{"compound": "Sr2FeH6", "space_group": "Fm-3m", "method": "r2SCAN meta-GGA", "enthalpy of formation [eV per atom]": -0.58}
{"compound": "barium strontium iridium germanide (BaSrIr₄Ge₄)", "space_group": "Cmmm, #65", "method": "r2SCAN meta-GGA", "Debye temperature from elastic constants [K]": 285.6}
{"compound": "calcium tin oxide (Ca₂Sn₃O₈)", "space_group": "C2/m, #12", "system": "uniaxial [010] strain of -1%", "method": "r2SCAN meta-GGA", "energy difference ΔE with respect to the unstrained lattice [meV atom⁻¹]": 0.795, "uniaxial stress σ (positive in tension) [GPa]": -1.848}
{"compound": "FeNi₅ intermetallic", "space_group": "P-62m, #189", "method": "PBEsol+SOC", "electronic DOS in a window of about ±0.2 eV centered on the Fermi energy [states/eV per atom]": 1.084, "largest local spin magnetic moment μ_spin [μ_B]": 2.750, "max. abs. orbital moment on a single atom [μ_B]": 0.048}
{"compound": "Mg2CdZnSe4", "space_group": "R3m", "method": "r2SCAN meta-GGA", "theoretical bandgap [eV]": 0.76}
{"compound": "zirconium titanium lead sulfide (ZrTiPbS₂)", "space_group": "Cmcm, #63", "method": "DFT (PBEsol)", "electronic DOS in a window of about ±0.2 eV centered on the Fermi energy [states/eV per atom]": 0.668}
{"compound": "1T-titanium disulfide", "method": "DFT-LDA", "lowest optical phonon frequency at Γ (imaginary shown as negative) [cm⁻¹]": 194.5}
{"compound": "Cs2InCl5", "space_group": "I4mm", "method": "DFT (PBEsol)", "CBM effective mass [m₀]": 0.61}
{"compound": "zinc lead sulfide (ZnPb₂S₃)", "space_group": "Immm, #71", "method": "TASK", "CBM effective mass [m₀]": 0.27}
{"compound": "W₄Nb₃Mo intermetallic", "space_group": "Cm, #8", "system": "+1.5% equibiaxial strain in (001)", "method": "r2SCAN meta-GGA", "electronic DOS in a window of about ±0.2 eV centered on the Fermi energy [states/eV per atom]": 0.486, "energy difference ΔE with respect to the unstrained lattice [meV atom⁻¹]": 8.922, "mean in-plane normal stress in the tension-positive convention [GPa]": 5.615}
{"compound": "cadmium hafnium nitride (CdHfN₂)", "space_group": "R-3m, #166", "system": "-1.6% equibiaxial strain in (0001)", "method": "DFT (PBEsol)", "remark": "doubtful: two programs disagree under PBEsol", "static ε_r": 56.0}
{"compound": "AcK₂SbTe₄", "space_group": "P2/m, #10", "method": "HSE06 hybrid DFT", "theoretical bandgap [eV]": 1.61}
{"compound": "ordered Sn₀.₆Si₀.₃Ge₀.₁", "space_group": "R3m, #160", "system": "pressure: 1.5 GPa", "method": "r2SCAN meta-GGA", "relative volume change [%]": -2.500}
{"compound": "S₂Sc₂Se", "space_group": "Immm, #71", "system": "uniaxial [001] strain of +1%", "method": "TASK", "theoretical bandgap [eV]": 2.14}
{"compound": "MgAu3In2", "space_group": "P-3m1", "system": "on the lattice of MgRh3In2", "method": "DFT-LDA", "electronic DOS in a window of about ±0.2 eV centered on the Fermi energy [states/eV per atom]": 0.280}
{"compound": "ZrTiSnSe6", "space_group": "P3m1", "system": "+1.5% uniaxial strain along [0001]", "method": "HSE06+D3", "theoretical minimum direct energy gap [eV]": 0.922, "energy difference ΔE with respect to the unstrained lattice [meV atom⁻¹]": 0.273, "uniaxial stress σ (positive in tension) [GPa]": 0.301}